Compound	Symmetry	Case	Functional	Remark	Mean outward shift of the defect site's first shell of neighbours [Å]	Largest shift of a host atom [Å]
SnGe₇Si₄	#6	neutral vacancy on the Ge sublattice (site 2 of 7), 24-atom supercell	r2SCAN	doubtful: a label or description may not fit the structure that was computed	-0.585	1.987
Sn₄SiGe₃	#6	neutral antisite Si on the Ge sublattice (next to 1 Si and 3 Sn), 32-atom supercell	r2SCAN	-	-0.033	0.038